| formula | space group | method | E_form [eV per atom] |
|---|---|---|---|
| Co₃Pt₄Cu | P4/mmm | r²SCAN | -0.15 |
| LiFeGe₂O₆ | C2/c | r2SCAN+U | -1.94 |